PBEsol run on LiC2HO2 (P-1), N(O) center (site 2 of 2), on 1 of 16 sublattice sites (remark: doubtful: the cell isn't fully relaxed) finished: total magnetization of the cell = 1 Bohr magnetons, largest single-site spin moment (m_max) = 0.442 Bohr magnetons
HSEsol run on MgHf2Ir3 (P4/mmm), (101) facet, film 9.0 angstroms in thickness (remark: doubtful: it includes the strain energy of another functional's geometry) finished: E_surf = 2.56 J/m^2
PBEsol+DMFT run on Mn8Ga3Ge (Amm2) finished: largest persistent d-electron local moment in the paramagnet = 3.508 Bohr magnetons, largest instantaneous d-shell moment m_inst = 3.662 Bohr magnetons
PBEsol run on V2CrCo (P4/mmm) finished: volume = 11.7 Å³/atom